Ge on Si's site near the interface of SiO2 on Si0.75Ge0.25(001) strained to Si, distance to interface 1 = 3.0 Å, in a-SiO2, O coordination number 4
functional: r²SCAN
remark: one site in one model; shallow levels aren't counted
stable charge state across the Si0.75Ge0.25 band gap: 0.00 e